Relaxed structures from a DFT study of Si on P's site at the Al core of the 30° Shockley partial in AlP (F-43m)

They can include metastable forms and reference structures, such as a clean host or a free molecule. Learned potentials proposed many of the starting structures, and made any amorphous part.

The defect in the dipole's cell (Al288P287Si, charge +1), relaxed in r2SCAN:
576
Lattice="20.7067 -18.9869 0.9243 19.6401 18.9869 -0.847 0 0 15.4947" pbc="T T T"
P 12.064 9.078 -0.366
Al 14.313 9.876 -0.266
Al 27.741 9.869 -0.296
P 14.329 12.259 -0.266
P 16.601 5.923 -0.199
P 23.323 5.913 -0.153
Al 18.842 6.705 -0.163
Al 25.549 6.706 -0.201
P 18.813 9.075 -0.19
P 25.518 9.072 -0.221
Al 21.051 9.859 -0.179
P 21.051 12.23 -0.159
Al 16.581 13.042 -0.184
Al 23.283 13.016 -0.182
P 21.162 2.753 -0.07
Al 23.388 3.544 -0.082
Al 16.671 3.556 -0.126
P 16.633 15.421 -0.123
P 23.304 15.387 -0.118
Al 18.89 16.212 -0.082
Al 14.698 0.403 0.042
P 12.534 -0.444 0.126
P 19.06 -0.399 0.057
P 25.736 -0.41 0.09
Al 21.288 0.386 0.054
Al 27.949 0.38 0.05
Al 19.192 -2.767 0.166
Al 25.932 -2.775 0.243
Al 12.556 -2.818 0.269
P 28.292 -6.711 0.372
Al 10.358 -6.077 0.444
P 10.395 -3.752 0.447
P 30.56 -3.468 0.365
Al 30.535 -5.874 0.454
P 8.1 -6.763 0.569
Al 5.88 -2.798 0.672
Al 32.854 -2.742 0.705
P 5.929 -0.415 0.803
Al 3.772 0.426 0.9
Al 31.097 0.669 0.945
P 33.181 -0.403 1.045
P 39.757 -0.396 0.974
Al 37.523 0.403 0.997
P 4.088 2.781 1.143
Al 6.364 3.549 1.214
P 6.419 5.921 1.319
Al 33.339 3.654 1.382
P 33.361 6.006 1.441
Al 8.68 6.681 1.496
Al 10.939 9.892 1.548
P 9.251 -0.594 1.605
P 11.03 2.713 1.604
P 31.138 2.921 1.638
P 13.215 5.917 1.647
Al 28.876 6.78 1.643
P 28.867 9.132 1.638
Al 13.271 3.546 1.722
P 26.673 5.931 1.734
Al 15.462 6.71 1.721
P 15.443 9.084 1.684
Al 17.688 9.87 1.739
Al 24.402 9.855 1.724
P 24.394 12.224 1.742
P 17.802 2.761 1.834
Al 26.728 3.561 1.786
P 19.968 5.915 1.784
Al 22.202 6.701 1.781
P 22.17 9.071 1.757
P 17.7 12.245 1.755
Al 19.942 13.031 1.782
P 19.991 15.406 1.848
Al 22.23 16.206 1.84
P 24.514 2.756 1.864
Al 20.037 3.547 1.855
P 15.728 -0.397 2.033
P 22.419 -0.409 2.009
P 29.195 -0.354 1.989
Al 11.357 0.384 1.978
Al 17.952 0.396 1.996
Al 24.634 0.388 2.006
P 18.081 -16.213 2.083
Al 20.321 -15.416 2.058
P 20.389 -13.042 2.149
P 20.326 -3.558 2.111
Al 15.853 -2.765 2.134
Al 22.56 -2.776 2.123
Al 22.632 -12.254 2.162
Al 15.95 -12.219 2.206
P 15.945 -9.856 2.239
P 22.656 -9.879 2.196
Al 18.177 -9.077 2.196
Al 24.901 -9.095 2.241
P 18.151 -6.709 2.185
P 24.898 -6.718 2.218
Al 20.385 -5.927 2.172
P 13.635 -3.568 2.228
P 27.117 -3.545 2.203
Al 29.361 -2.713 2.243
Al 13.675 -5.938 2.265
Al 27.144 -5.924 2.285
Al 9.222 -2.899 2.297
P 29.406 -9.916 2.38
Al 11.468 -9.1 2.376
P 11.454 -6.74 2.406
P 31.662 -6.702 2.42
Al 6.981 -5.984 2.518
Al 33.922 -5.942 2.596
P 6.996 -3.619 2.56
Al 7.239 0.394 2.613
P 33.972 -3.563 2.654
Al 36.241 -2.776 2.756
P 2.732 -0.405 2.839
Al 0.518 0.406 2.873
P 36.458 -0.404 2.956
Al 34.271 0.441 2.967
P 7.544 2.714 3.135
P 34.415 2.799 3.286
Al 32.245 6.754 3.402
Al 9.825 3.458 3.477
P 9.818 5.853 3.461
P 12.063 9.077 3.507
Al 30.013 3.653 3.566
P 30.008 6.001 3.557
Al 12.063 6.689 3.561
Al 14.314 9.865 3.612
Al 27.75 9.883 3.588
P 14.334 12.244 3.619
P 14.407 2.753 3.698
P 27.841 2.781 3.74
Al 16.656 3.545 3.749
P 16.593 5.916 3.673
P 23.329 5.918 3.722
Al 18.835 6.705 3.709
Al 25.555 6.711 3.674
P 18.812 9.078 3.681
P 25.525 9.08 3.655
Al 21.051 9.865 3.692
P 21.059 12.24 3.711
Al 16.585 13.028 3.696
Al 23.295 13.03 3.689
P 21.173 2.757 3.805
Al 23.397 3.549 3.792
P 16.641 15.403 3.766
P 23.349 15.408 3.751
Al 18.891 16.202 3.799
P 19.097 -0.401 3.931
Al 14.539 0.393 3.934
Al 21.315 0.391 3.935
Al 28.006 0.422 3.878
P 21.427 -16.21 3.989
Al 17.002 -15.401 4.043
Al 23.677 -15.415 4.008
Al 19.205 -2.769 4.04
P 12.278 -0.409 4.044
P 25.8 -0.405 3.951
P 17.047 -13.029 4.129
P 23.749 -13.043 4.102
Al 19.282 -12.242 4.095
P 19.293 -9.87 4.13
Al 21.532 -9.085 4.129
P 21.516 -6.713 4.115
Al 17.033 -5.929 4.124
Al 23.759 -5.933 4.142
P 16.98 -3.561 4.066
P 23.711 -3.559 4.076
Al 12.49 -2.774 4.148
Al 25.955 -2.775 4.112
Al 26 -12.261 4.17
P 26.032 -9.883 4.19
Al 14.828 -9.086 4.189
P 14.805 -6.722 4.184
P 28.293 -6.708 4.246
P 30.558 -3.483 4.243
P 12.6 -9.881 4.28
Al 28.282 -9.098 4.293
Al 10.303 -5.916 4.327
Al 30.539 -5.888 4.331
P 10.255 -3.51 4.335
P 8.093 -6.739 4.448
Al 5.952 -2.793 4.538
Al 32.842 -2.785 4.59
P 6.218 -0.416 4.627
Al 3.95 0.394 4.742
P 33.109 -0.403 4.869
P 39.758 -0.409 4.87
Al 37.558 0.41 4.91
P 4.116 2.763 5.005
Al 6.381 3.538 5.069
P 6.427 5.914 5.18
Al 33.375 3.641 5.261
P 33.359 5.992 5.324
Al 31.134 0.626 5.396
Al 8.683 6.681 5.363
Al 10.939 9.891 5.423
P 10.985 2.682 5.504
P 31.14 2.915 5.511
P 13.203 5.896 5.523
Al 28.896 6.733 5.519
P 28.875 9.096 5.505
Al 13.246 3.52 5.605
P 26.677 5.928 5.61
Al 15.454 6.694 5.595
P 15.442 9.069 5.559
P 22.165 9.072 5.628
Al 17.687 9.86 5.615
Al 24.396 9.855 5.595
P 17.704 12.235 5.632
P 24.386 12.222 5.618
P 17.802 2.761 5.702
P 24.521 2.753 5.739
Al 20.035 3.549 5.722
Al 26.73 3.562 5.679
P 19.964 5.918 5.654
Al 22.197 6.703 5.651
Al 19.945 13.027 5.655
P 19.999 15.401 5.721
Al 22.238 16.208 5.703
P 15.738 -0.405 5.842
Al 17.953 0.396 5.834
Al 20.325 -15.409 5.938
P 22.454 -0.403 5.885
P 29.136 -0.395 5.888
Al 24.685 0.388 5.885
P 18.088 -16.206 5.969
P 20.39 -13.037 6.025
Al 22.631 -12.245 6.038
Al 20.388 -5.926 6.047
P 20.333 -3.555 5.989
Al 15.85 -2.772 5.989
Al 22.568 -2.772 5.996
Al 15.952 -12.224 6.084
P 15.943 -9.86 6.12
P 22.656 -9.873 6.069
Al 18.177 -9.078 6.073
Al 24.902 -9.092 6.118
P 18.152 -6.709 6.064
P 24.898 -6.716 6.093
Al 13.677 -5.948 6.12
P 13.633 -3.58 6.059
P 27.118 -3.55 6.083
Al 29.375 -2.771 6.146
Al 11.236 0.373 6.063
Al 11.467 -9.113 6.216
P 11.454 -6.754 6.209
Al 27.145 -5.93 6.163
P 29.407 -9.916 6.251
P 31.662 -6.703 6.299
Al 6.972 -5.988 6.402
Al 9.193 -2.893 6.398
Al 33.922 -5.944 6.474
P 6.971 -3.628 6.472
P 33.971 -3.562 6.538
Al 36.241 -2.781 6.633
P 2.772 -0.401 6.65
Al 0.557 0.405 6.717
Al 7.115 0.415 6.701
P 36.422 -0.403 6.821
Al 34.227 0.446 6.867
P 7.503 2.749 7.03
P 9.204 -0.584 7.076
P 34.405 2.8 7.181
P 9.81 5.864 7.335
Al 32.241 6.764 7.286
Al 9.8 3.476 7.363
P 30.025 5.949 7.444
Al 12.059 6.687 7.434
P 12.063 9.073 7.379
Al 27.74 9.866 7.445
Al 30.039 3.581 7.532
P 16.598 5.923 7.548
Al 25.543 6.708 7.545
P 25.515 9.073 7.524
Al 14.315 9.86 7.484
P 14.337 12.237 7.491
P 14.431 2.756 7.568
P 27.845 2.774 7.628
Al 16.668 3.556 7.62
P 23.318 5.915 7.59
Al 18.839 6.705 7.584
P 18.811 9.075 7.558
Al 21.048 9.86 7.568
P 21.049 12.231 7.589
Al 16.587 13.027 7.569
Al 23.281 13.017 7.565
P 16.646 15.404 7.64
P 23.303 15.388 7.63
P 21.159 2.754 7.672
Al 23.383 3.547 7.659
Al 18.901 16.205 7.672
P 19.058 -0.399 7.798
P 25.841 -0.402 7.841
Al 14.694 0.402 7.788
Al 21.287 0.386 7.789
P 21.442 -16.21 7.858
Al 16.999 -15.403 7.927
Al 23.691 -15.416 7.871
P 16.962 -3.555 7.939
P 23.712 -3.559 7.949
Al 19.191 -2.767 7.91
P 12.531 -0.446 7.872
Al 28.064 0.429 7.855
P 17.046 -13.032 8.007
P 23.754 -13.044 7.967
Al 26.007 -12.27 8.038
Al 19.281 -12.243 7.972
P 19.294 -9.872 8.004
Al 21.532 -9.087 8.005
P 21.517 -6.714 7.989
Al 17.021 -5.925 7.998
Al 23.758 -5.932 8.017
Al 12.553 -2.82 8.016
Al 25.953 -2.774 7.994
P 26.033 -9.89 8.062
Al 14.817 -9.081 8.065
P 14.789 -6.713 8.06
P 28.292 -6.713 8.122
P 30.563 -3.483 8.143
P 12.581 -9.859 8.154
Al 28.283 -9.104 8.168
Al 10.356 -6.079 8.19
Al 30.538 -5.887 8.214
P 10.393 -3.754 8.193
P 8.098 -6.766 8.313
Al 5.878 -2.796 8.419
Al 32.857 -2.749 8.48
P 5.931 -0.413 8.551
Al 3.774 0.426 8.648
P 33.083 -0.381 8.739
P 39.795 -0.404 8.727
Al 37.576 0.402 8.77
P 4.087 2.78 8.89
Al 6.363 3.546 8.961
P 6.417 5.917 9.065
Al 33.344 3.635 9.17
P 33.357 5.989 9.197
Al 8.679 6.675 9.243
Al 10.937 9.879 9.296
P 9.251 -0.594 9.352
P 11.029 2.712 9.351
P 13.214 5.915 9.394
Al 28.881 6.761 9.367
P 15.444 9.078 9.437
P 28.869 9.117 9.366
P 31.159 2.807 9.465
Al 13.27 3.544 9.469
P 19.965 5.915 9.53
P 26.669 5.934 9.475
Al 15.462 6.705 9.471
Al 22.199 6.701 9.527
P 22.168 9.071 9.503
Al 17.689 9.865 9.491
Al 24.399 9.856 9.47
P 17.702 12.238 9.509
P 24.393 12.225 9.488
Al 19.943 13.027 9.533
P 17.799 2.76 9.58
P 24.501 2.754 9.601
Al 20.035 3.546 9.6
Al 26.708 3.568 9.555
P 19.995 15.401 9.603
Al 22.233 16.203 9.591
P 22.416 -0.411 9.732
Al 11.357 0.383 9.726
Al 17.949 0.395 9.737
Al 24.631 0.385 9.724
P 18.097 -16.212 9.841
Al 20.333 -15.414 9.809
P 15.726 -0.398 9.778
P 29.213 -0.383 9.824
P 20.393 -13.041 9.898
Al 22.634 -12.255 9.91
P 22.654 -9.881 9.943
Al 18.175 -9.08 9.944
P 18.149 -6.711 9.931
Al 20.384 -5.929 9.917
P 20.325 -3.56 9.854
Al 15.851 -2.767 9.879
Al 22.559 -2.777 9.865
Al 15.948 -12.226 9.96
P 15.941 -9.861 9.988
Al 24.899 -9.099 9.989
P 24.891 -6.723 9.966
Al 13.674 -5.941 10.011
Al 27.136 -5.937 10.037
P 13.633 -3.57 9.973
P 27.101 -3.557 9.958
Al 9.221 -2.898 10.043
Al 29.346 -2.758 10.037
P 29.403 -9.924 10.127
Al 11.466 -9.104 10.121
Al 31.388 0.521 10.139
P 11.452 -6.744 10.15
P 31.658 -6.72 10.173
Al 6.978 -5.982 10.259
Al 33.918 -5.953 10.343
P 6.995 -3.617 10.306
P 33.962 -3.586 10.409
Al 7.239 0.393 10.362
Al 36.228 -2.792 10.507
P 2.742 -0.407 10.591
Al 0.531 0.403 10.631
P 36.477 -0.422 10.688
Al 34.303 0.435 10.701
P 7.543 2.713 10.883
P 34.441 2.805 11.05
Al 9.825 3.457 11.224
P 9.818 5.85 11.209
Al 32.236 6.756 11.154
Al 29.986 3.685 11.328
P 29.99 6.029 11.293
Al 12.062 6.686 11.31
P 12.062 9.072 11.257
Al 27.748 9.886 11.316
P 14.408 2.753 11.446
P 16.594 5.915 11.423
Al 25.552 6.712 11.42
P 18.813 9.075 11.432
P 25.524 9.081 11.398
Al 14.312 9.865 11.363
Al 21.052 9.863 11.442
P 14.331 12.243 11.368
Al 16.581 13.028 11.446
Al 23.296 13.029 11.439
P 21.167 2.755 11.548
P 27.818 2.773 11.48
Al 16.657 3.544 11.498
Al 23.391 3.547 11.537
P 23.326 5.916 11.465
Al 18.837 6.702 11.459
P 21.061 12.238 11.462
P 16.635 15.402 11.516
P 23.351 15.406 11.502
Al 18.884 16.202 11.548
Al 27.918 0.399 11.638
P 21.432 -16.212 11.741
P 19.091 -0.403 11.67
P 25.72 -0.414 11.678
Al 14.541 0.393 11.681
Al 21.309 0.388 11.666
Al 17.012 -15.387 11.797
Al 23.679 -15.419 11.758
Al 19.285 -12.238 11.844
P 16.979 -3.561 11.812
P 23.693 -3.569 11.822
Al 19.203 -2.771 11.785
P 12.28 -0.409 11.791
P 17.052 -13.019 11.881
P 23.747 -13.048 11.85
Al 25.996 -12.269 11.917
P 19.291 -9.868 11.878
P 26.022 -9.895 11.938
Al 14.825 -9.086 11.937
Al 21.529 -9.088 11.877
P 14.804 -6.721 11.931
P 21.508 -6.717 11.862
Al 17.032 -5.929 11.871
Al 23.749 -5.939 11.89
Al 12.491 -2.774 11.894
Al 25.93 -2.778 11.864
P 12.598 -9.878 12.025
Al 28.271 -9.117 12.042
P 28.269 -6.737 11.996
P 30.51 -3.552 12
Al 10.303 -5.915 12.071
Al 30.511 -5.925 12.082
P 10.255 -3.509 12.081
P 8.092 -6.736 12.186
Al 5.953 -2.794 12.287
Al 32.762 -2.728 12.287
P 6.22 -0.418 12.378
Si 32.709 -0.283 12.4
Al 3.952 0.392 12.496
P 39.751 -0.41 12.616
Al 37.546 0.406 12.658
P 4.118 2.761 12.755
Al 6.381 3.536 12.819
P 6.426 5.912 12.928
Al 33.312 3.633 13.011
P 33.351 5.994 13.069
Al 8.683 6.678 13.111
Al 28.874 6.776 13.248
P 28.865 9.13 13.241
Al 10.939 9.889 13.172
P 10.986 2.682 13.252
P 31.066 2.986 13.253
P 13.204 5.897 13.272
Al 15.454 6.697 13.345
P 15.442 9.072 13.309
Al 24.4 9.853 13.343
Al 13.248 3.52 13.354
Al 26.727 3.557 13.43
P 19.968 5.915 13.403
P 26.671 5.928 13.353
Al 22.202 6.7 13.4
P 22.169 9.069 13.377
Al 17.687 9.863 13.364
P 17.702 12.237 13.381
P 24.389 12.22 13.366
Al 19.944 13.028 13.403
P 17.805 2.76 13.451
P 24.51 2.755 13.484
Al 20.038 3.546 13.472
P 19.997 15.402 13.468
Al 22.236 16.207 13.451
P 15.742 -0.404 13.59
P 22.414 -0.41 13.626
P 28.942 -0.434 13.578
Al 17.959 0.395 13.582
Al 24.631 0.387 13.619
P 18.091 -16.209 13.717
Al 20.324 -15.411 13.688
P 20.323 -3.56 13.736
Al 15.853 -2.771 13.736
Al 22.557 -2.777 13.744
P 20.389 -13.04 13.773
Al 22.628 -12.25 13.786
Al 15.941 -12.223 13.832
P 22.649 -9.88 13.817
Al 18.175 -9.079 13.821
P 18.149 -6.71 13.811
P 24.882 -6.73 13.841
Al 20.383 -5.929 13.795
P 13.635 -3.576 13.805
P 27.081 -3.573 13.832
Al 11.238 0.373 13.811
P 15.941 -9.857 13.867
Al 24.894 -9.102 13.865
Al 13.678 -5.944 13.867
Al 27.125 -5.944 13.911
Al 29.321 -2.755 13.869
Al 30.96 0.711 13.852
P 29.406 -9.92 13.999
Al 11.466 -9.104 13.961
P 11.455 -6.746 13.955
P 31.659 -6.709 14.046
Al 6.976 -5.992 14.148
Al 9.195 -2.894 14.146
Al 33.911 -5.912 14.206
P 6.974 -3.632 14.22
P 33.943 -3.528 14.242
Al 36.211 -2.758 14.364
P 2.763 -0.401 14.4
P 36.351 -0.379 14.532
Al 0.544 0.403 14.467
Al 7.116 0.414 14.45
Al 34.106 0.454 14.506
P 9.206 -0.585 14.824
P 7.505 2.749 14.779
P 34.385 2.798 14.913
Al 32.233 6.784 15.024
Al 9.802 3.477 15.112
P 9.811 5.865 15.084
Al 30.021 3.719 15.228
P 29.989 6.063 15.185
Al 12.061 6.691 15.183
P 14.433 2.757 15.316
P 27.857 2.765 15.362
P 21.441 -16.212 15.608
Al 23.689 -15.417 15.62
Al 16.976 -15.407 15.663
P 17.041 -13.034 15.75
P 23.754 -13.045 15.716
Al 19.276 -12.246 15.717
P 21.511 -6.72 15.738
Al 17.023 -5.922 15.746
P 16.962 -3.552 15.688
P 23.696 -3.568 15.699
Al 26.006 -12.27 15.786
P 19.29 -9.875 15.752
P 26.033 -9.89 15.81
Al 14.819 -9.072 15.811
Al 21.528 -9.091 15.753
P 14.791 -6.705 15.808
Al 23.75 -5.938 15.765
P 12.584 -9.841 15.901
Al 28.283 -9.101 15.914
